Compound, Space group, Case, Functional, Result
Cu5Sn, F-43m, -, "r2SCAN, harmonic", "lowest zone-center optical phonon frequency from r2SCAN (imaginary modes shown as negative) 47 cm^-1; highest Γ-point phonon frequency without LO-TO splitting (r2SCAN) 349 cm^-1; minimum r2SCAN phonon frequency at cell-doubling zone-boundary points (negative if imaginary) 42 cm^-1; r2SCAN imaginary soft-mode frequency (most negative value, 0 if none) 0 cm^-1; maximum phonon wavenumber at the r2SCAN level 349 cm^-1; phonon DOS centroid (r2SCAN) 138 cm^-1"
ScTi₂Ru₃, P4/mmm, -, "r2SCAN, harmonic", "lowest zone-center optical phonon frequency from r2SCAN (imaginary modes shown as negative) 106 cm^-1; highest Γ-point phonon frequency without LO-TO splitting (r2SCAN) 357 cm^-1; minimum r2SCAN phonon frequency at cell-doubling zone-boundary points (negative if imaginary) 53 cm^-1; r2SCAN imaginary soft-mode frequency (most negative value, 0 if none) 0 cm^-1; maximum phonon wavenumber at the r2SCAN level 367 cm^-1; phonon DOS centroid (r2SCAN) 208 cm^-1"
Li5Ge3Sb, Amm2, -, "r2SCAN, harmonic", "lowest zone-center optical phonon frequency from r2SCAN (imaginary modes shown as negative) -99 cm^-1; highest Γ-point phonon frequency without LO-TO splitting (r2SCAN) 477 cm^-1; minimum r2SCAN phonon frequency at cell-doubling zone-boundary points (negative if imaginary) -129 cm^-1; r2SCAN imaginary soft-mode frequency (most negative value, 0 if none) -129 cm^-1; maximum phonon wavenumber at the r2SCAN level 478 cm^-1"
AlAsO4, Cmmm, -, "r2SCAN, harmonic", "lowest zone-center optical phonon frequency from r2SCAN (imaginary modes shown as negative) 182 cm^-1; highest Γ-point phonon frequency without LO-TO splitting (r2SCAN) 855 cm^-1; minimum r2SCAN phonon frequency at cell-doubling zone-boundary points (negative if imaginary) 149 cm^-1; r2SCAN imaginary soft-mode frequency (most negative value, 0 if none) 0 cm^-1; maximum phonon wavenumber at the r2SCAN level 928 cm^-1; phonon DOS centroid (r2SCAN) 489 cm^-1"
Ti4WN5, I4/m, -, "r2SCAN, harmonic", "lowest zone-center optical phonon frequency from r2SCAN (imaginary modes shown as negative) -32 cm^-1; highest Γ-point phonon frequency without LO-TO splitting (r2SCAN) 602 cm^-1; minimum r2SCAN phonon frequency at cell-doubling zone-boundary points (negative if imaginary) 67 cm^-1; r2SCAN imaginary soft-mode frequency (most negative value, 0 if none) -32 cm^-1; maximum phonon wavenumber at the r2SCAN level 631 cm^-1"
BaNb₂O₆ (barium metaniobate), R3m, -, "r2SCAN, harmonic", "lowest zone-center optical phonon frequency from r2SCAN (imaginary modes shown as negative) 139 cm^-1; highest Γ-point phonon frequency without LO-TO splitting (r2SCAN) 902 cm^-1; minimum r2SCAN phonon frequency at cell-doubling zone-boundary points (negative if imaginary) 83 cm^-1; r2SCAN imaginary soft-mode frequency (most negative value, 0 if none) 0 cm^-1; maximum phonon wavenumber at the r2SCAN level 902 cm^-1; phonon DOS centroid (r2SCAN) 340 cm^-1"
Ta₂V₃Ge, P6₃/mmc, -, "r2SCAN, harmonic", "lowest zone-center optical phonon frequency from r2SCAN (imaginary modes shown as negative) 81 cm^-1; highest Γ-point phonon frequency without LO-TO splitting (r2SCAN) 369 cm^-1; minimum r2SCAN phonon frequency at cell-doubling zone-boundary points (negative if imaginary) 51 cm^-1; r2SCAN imaginary soft-mode frequency (most negative value, 0 if none) 0 cm^-1; maximum phonon wavenumber at the r2SCAN level 369 cm^-1; phonon DOS centroid (r2SCAN) 184 cm^-1"
K₃Pb₅ThF₁₇, Pm, element: F, "r2SCAN, harmonic", "lowest zone-center optical phonon frequency from r2SCAN (imaginary modes shown as negative) 24 cm^-1; highest Γ-point phonon frequency without LO-TO splitting (r2SCAN) 448 cm^-1; minimum r2SCAN phonon frequency at cell-doubling zone-boundary points (negative if imaginary) 22 cm^-1; r2SCAN imaginary soft-mode frequency (most negative value, 0 if none) 0 cm^-1; maximum phonon wavenumber at the r2SCAN level 453 cm^-1; phonon DOS centroid (r2SCAN) 179 cm^-1"
Si₇As₅, P2/m, -, "r2SCAN, harmonic", "lowest zone-center optical phonon frequency from r2SCAN (imaginary modes shown as negative) 37 cm^-1; highest Γ-point phonon frequency without LO-TO splitting (r2SCAN) 519 cm^-1; minimum r2SCAN phonon frequency at cell-doubling zone-boundary points (negative if imaginary) -14 cm^-1; r2SCAN imaginary soft-mode frequency (most negative value, 0 if none) -14 cm^-1; maximum phonon wavenumber at the r2SCAN level 519 cm^-1"
Cs₆TlGaSb₄, P2₁/m, -, "r2SCAN, harmonic", "lowest zone-center optical phonon frequency from r2SCAN (imaginary modes shown as negative) 17 cm^-1; highest Γ-point phonon frequency without LO-TO splitting (r2SCAN) 236 cm^-1; minimum r2SCAN phonon frequency at cell-doubling zone-boundary points (negative if imaginary) 9 cm^-1; r2SCAN imaginary soft-mode frequency (most negative value, 0 if none) 0 cm^-1; maximum phonon wavenumber at the r2SCAN level 243 cm^-1; phonon DOS centroid (r2SCAN) 66 cm^-1"
C54 titanium disilicide, Fddd, -, "r2SCAN, harmonic", "lowest zone-center optical phonon frequency from r2SCAN (imaginary modes shown as negative) 197 cm^-1; highest Γ-point phonon frequency without LO-TO splitting (r2SCAN) 442 cm^-1; minimum r2SCAN phonon frequency at cell-doubling zone-boundary points (negative if imaginary) 125 cm^-1; r2SCAN imaginary soft-mode frequency (most negative value, 0 if none) 0 cm^-1; maximum phonon wavenumber at the r2SCAN level 442 cm^-1; phonon DOS centroid (r2SCAN) 281 cm^-1"
ScTc₂, Fd3̄m, -, "r2SCAN, harmonic", "lowest zone-center optical phonon frequency from r2SCAN (imaginary modes shown as negative) 118 cm^-1; highest Γ-point phonon frequency without LO-TO splitting (r2SCAN) 310 cm^-1; minimum r2SCAN phonon frequency at cell-doubling zone-boundary points (negative if imaginary) 70 cm^-1; r2SCAN imaginary soft-mode frequency (most negative value, 0 if none) 0 cm^-1; maximum phonon wavenumber at the r2SCAN level 310 cm^-1; phonon DOS centroid (r2SCAN) 171 cm^-1"
Sc₃SnB, Pm3̄m, -, "r2SCAN, harmonic", "lowest zone-center optical phonon frequency from r2SCAN (imaginary modes shown as negative) 126 cm^-1; highest Γ-point phonon frequency without LO-TO splitting (r2SCAN) 485 cm^-1; minimum r2SCAN phonon frequency at cell-doubling zone-boundary points (negative if imaginary) 79 cm^-1; r2SCAN imaginary soft-mode frequency (most negative value, 0 if none) 0 cm^-1; maximum phonon wavenumber at the r2SCAN level 580 cm^-1; phonon DOS centroid (r2SCAN) 246 cm^-1"
Zn₅O₄S, P6₃/mmc, -, "r2SCAN, harmonic", "lowest zone-center optical phonon frequency from r2SCAN (imaginary modes shown as negative) 31 cm^-1; highest Γ-point phonon frequency without LO-TO splitting (r2SCAN) 490 cm^-1; minimum r2SCAN phonon frequency at cell-doubling zone-boundary points (negative if imaginary) -127 cm^-1; r2SCAN imaginary soft-mode frequency (most negative value, 0 if none) -127 cm^-1; maximum phonon wavenumber at the r2SCAN level 495 cm^-1"
CsNiF₃ (cesium nickel fluoride), Pm3̄m, -, "harmonic phonons (r2SCAN, with PBEsol+U's Born charges)", "lowest zone-center optical phonon frequency from r2SCAN (imaginary modes shown as negative) 133 cm^-1; highest Γ-point phonon frequency without LO-TO splitting (r2SCAN) 292 cm^-1; minimum r2SCAN phonon frequency at cell-doubling zone-boundary points (negative if imaginary) 87 cm^-1; r2SCAN imaginary soft-mode frequency (most negative value, 0 if none) 0 cm^-1; maximum phonon wavenumber at the r2SCAN level 415 cm^-1; phonon DOS centroid (r2SCAN) 212 cm^-1"
YMg₂, Fd3̄m, -, "r2SCAN, harmonic", "lowest zone-center optical phonon frequency from r2SCAN (imaginary modes shown as negative) 102 cm^-1; highest Γ-point phonon frequency without LO-TO splitting (r2SCAN) 341 cm^-1; minimum r2SCAN phonon frequency at cell-doubling zone-boundary points (negative if imaginary) 74 cm^-1; r2SCAN imaginary soft-mode frequency (most negative value, 0 if none) 0 cm^-1; maximum phonon wavenumber at the r2SCAN level 341 cm^-1; phonon DOS centroid (r2SCAN) 161 cm^-1"
Ba₂Ge₄Te₃Se₇, F4̄3m, -, "r2SCAN+rVV10, harmonic", "lowest zone-center optical phonon frequency from r2SCAN (imaginary modes shown as negative) -12 cm^-1; highest Γ-point phonon frequency without LO-TO splitting (r2SCAN) 315 cm^-1; minimum r2SCAN phonon frequency at cell-doubling zone-boundary points (negative if imaginary) 20 cm^-1; r2SCAN imaginary soft-mode frequency (most negative value, 0 if none) -12 cm^-1; maximum phonon wavenumber at the r2SCAN level 315 cm^-1"
Sr₄La₄Al₆WSiO₂₄, R3, -, "r2SCAN, harmonic", "lowest zone-center optical phonon frequency from r2SCAN (imaginary modes shown as negative) 25 cm^-1; highest Γ-point phonon frequency without LO-TO splitting (r2SCAN) 910 cm^-1; minimum r2SCAN phonon frequency at cell-doubling zone-boundary points (negative if imaginary) 62 cm^-1; r2SCAN imaginary soft-mode frequency (most negative value, 0 if none) 0 cm^-1; maximum phonon wavenumber at the r2SCAN level 919 cm^-1; phonon DOS centroid (r2SCAN) 373 cm^-1"
BiScS₃, R3m, -, "r2SCAN+rVV10, harmonic", "lowest zone-center optical phonon frequency from r2SCAN (imaginary modes shown as negative) 61 cm^-1; highest Γ-point phonon frequency without LO-TO splitting (r2SCAN) 324 cm^-1; minimum r2SCAN phonon frequency at cell-doubling zone-boundary points (negative if imaginary) 19 cm^-1; r2SCAN imaginary soft-mode frequency (most negative value, 0 if none) 0 cm^-1; maximum phonon wavenumber at the r2SCAN level 349 cm^-1; phonon DOS centroid (r2SCAN) 188 cm^-1"
BeB₂O₄, R3̄, -, "r2SCAN, harmonic", "lowest zone-center optical phonon frequency from r2SCAN (imaginary modes shown as negative) 215 cm^-1; highest Γ-point phonon frequency without LO-TO splitting (r2SCAN) 1200 cm^-1; minimum r2SCAN phonon frequency at cell-doubling zone-boundary points (negative if imaginary) 133 cm^-1; r2SCAN imaginary soft-mode frequency (most negative value, 0 if none) 0 cm^-1; maximum phonon wavenumber at the r2SCAN level 1278 cm^-1; phonon DOS centroid (r2SCAN) 704 cm^-1"
Ni4Be8Si, I4/m, -, "r2SCAN, harmonic", "lowest zone-center optical phonon frequency from r2SCAN (imaginary modes shown as negative) 187 cm^-1; highest Γ-point phonon frequency without LO-TO splitting (r2SCAN) 601 cm^-1; minimum r2SCAN phonon frequency at cell-doubling zone-boundary points (negative if imaginary) 41 cm^-1; r2SCAN imaginary soft-mode frequency (most negative value, 0 if none) 0 cm^-1; maximum phonon wavenumber at the r2SCAN level 632 cm^-1; phonon DOS centroid (r2SCAN) 383 cm^-1"
Ba₂CaBi₂, Pnma, -, "r2SCAN+rVV10, harmonic", "lowest zone-center optical phonon frequency from r2SCAN (imaginary modes shown as negative) 19 cm^-1; highest Γ-point phonon frequency without LO-TO splitting (r2SCAN) 197 cm^-1; minimum r2SCAN phonon frequency at cell-doubling zone-boundary points (negative if imaginary) 4 cm^-1; r2SCAN imaginary soft-mode frequency (most negative value, 0 if none) 0 cm^-1; maximum phonon wavenumber at the r2SCAN level 203 cm^-1; phonon DOS centroid (r2SCAN) 86 cm^-1"
CuAu-ordered copper aluminum diselenide, -, -, "r2SCAN, harmonic", "lowest zone-center optical phonon frequency from r2SCAN (imaginary modes shown as negative) 75 cm^-1; highest Γ-point phonon frequency without LO-TO splitting (r2SCAN) 390 cm^-1; minimum r2SCAN phonon frequency at cell-doubling zone-boundary points (negative if imaginary) 48 cm^-1; r2SCAN imaginary soft-mode frequency (most negative value, 0 if none) 0 cm^-1; maximum phonon wavenumber at the r2SCAN level 415 cm^-1; phonon DOS centroid (r2SCAN) 186 cm^-1"
Ba₄P₂O, Cmce, element: Ba, "r2SCAN, harmonic", "lowest zone-center optical phonon frequency from r2SCAN (imaginary modes shown as negative) -17 cm^-1; highest Γ-point phonon frequency without LO-TO splitting (r2SCAN) 386 cm^-1; minimum r2SCAN phonon frequency at cell-doubling zone-boundary points (negative if imaginary) -20 cm^-1; r2SCAN imaginary soft-mode frequency (most negative value, 0 if none) -20 cm^-1; maximum phonon wavenumber at the r2SCAN level 387 cm^-1"
CdGa₂SnP₄, I4̄, -, "r2SCAN+rVV10, harmonic", "lowest zone-center optical phonon frequency from r2SCAN (imaginary modes shown as negative) 75 cm^-1; highest Γ-point phonon frequency without LO-TO splitting (r2SCAN) 379 cm^-1; minimum r2SCAN phonon frequency at cell-doubling zone-boundary points (negative if imaginary) 58 cm^-1; r2SCAN imaginary soft-mode frequency (most negative value, 0 if none) 0 cm^-1; maximum phonon wavenumber at the r2SCAN level 392 cm^-1; phonon DOS centroid (r2SCAN) 226 cm^-1"
Al₆Si₆B₇N₇Se₆, P3, -, "r2SCAN+rVV10, harmonic", lowest zone-center optical phonon frequency from r2SCAN (imaginary modes shown as negative) 2 cm^-1; highest Γ-point phonon frequency without LO-TO splitting (r2SCAN) 1413 cm^-1; minimum r2SCAN phonon frequency at cell-doubling zone-boundary points (negative if imaginary) -4 cm^-1; maximum phonon wavenumber at the r2SCAN level 1534 cm^-1
Fe₆GeTe₆S₂, C222, -, "r2SCAN+rVV10, harmonic", "lowest zone-center optical phonon frequency from r2SCAN (imaginary modes shown as negative) 17 cm^-1; highest Γ-point phonon frequency without LO-TO splitting (r2SCAN) 342 cm^-1; minimum r2SCAN phonon frequency at cell-doubling zone-boundary points (negative if imaginary) 9 cm^-1; r2SCAN imaginary soft-mode frequency (most negative value, 0 if none) 0 cm^-1; maximum phonon wavenumber at the r2SCAN level 342 cm^-1; phonon DOS centroid (r2SCAN) 161 cm^-1"
Bi₂O₃ (bismuth oxide), Fd3̄m, -, "r2SCAN+rVV10, harmonic", "lowest zone-center optical phonon frequency from r2SCAN (imaginary modes shown as negative) 37 cm^-1; highest Γ-point phonon frequency without LO-TO splitting (r2SCAN) 635 cm^-1; minimum r2SCAN phonon frequency at cell-doubling zone-boundary points (negative if imaginary) 34 cm^-1; r2SCAN imaginary soft-mode frequency (most negative value, 0 if none) 0 cm^-1; maximum phonon wavenumber at the r2SCAN level 705 cm^-1; phonon DOS centroid (r2SCAN) 269 cm^-1"
HfSiOTe₃, Cmmm, -, "r2SCAN, harmonic", "lowest zone-center optical phonon frequency from r2SCAN (imaginary modes shown as negative) 43 cm^-1; highest Γ-point phonon frequency without LO-TO splitting (r2SCAN) 791 cm^-1; minimum r2SCAN phonon frequency at cell-doubling zone-boundary points (negative if imaginary) 20 cm^-1; r2SCAN imaginary soft-mode frequency (most negative value, 0 if none) 0 cm^-1; maximum phonon wavenumber at the r2SCAN level 811 cm^-1; phonon DOS centroid (r2SCAN) 183 cm^-1"
Ni₄SiB, P2₁/m, -, "r2SCAN, harmonic", "lowest zone-center optical phonon frequency from r2SCAN (imaginary modes shown as negative) 99 cm^-1; highest Γ-point phonon frequency without LO-TO splitting (r2SCAN) 530 cm^-1; minimum r2SCAN phonon frequency at cell-doubling zone-boundary points (negative if imaginary) 62 cm^-1; r2SCAN imaginary soft-mode frequency (most negative value, 0 if none) 0 cm^-1; maximum phonon wavenumber at the r2SCAN level 545 cm^-1; phonon DOS centroid (r2SCAN) 271 cm^-1"
CoNi₅Si₂, P4/mmm, -, "r2SCAN, harmonic", "lowest zone-center optical phonon frequency from r2SCAN (imaginary modes shown as negative) 151 cm^-1; highest Γ-point phonon frequency without LO-TO splitting (r2SCAN) 344 cm^-1; minimum r2SCAN phonon frequency at cell-doubling zone-boundary points (negative if imaginary) 80 cm^-1; r2SCAN imaginary soft-mode frequency (most negative value, 0 if none) 0 cm^-1; maximum phonon wavenumber at the r2SCAN level 359 cm^-1; phonon DOS centroid (r2SCAN) 237 cm^-1"
K₂Pd₃Te₄, Fddd, element: K, "r2SCAN, harmonic", "lowest zone-center optical phonon frequency from r2SCAN (imaginary modes shown as negative) 17 cm^-1; highest Γ-point phonon frequency without LO-TO splitting (r2SCAN) 212 cm^-1; minimum r2SCAN phonon frequency at cell-doubling zone-boundary points (negative if imaginary) 11 cm^-1; r2SCAN imaginary soft-mode frequency (most negative value, 0 if none) 0 cm^-1; maximum phonon wavenumber at the r2SCAN level 212 cm^-1; phonon DOS centroid (r2SCAN) 106 cm^-1"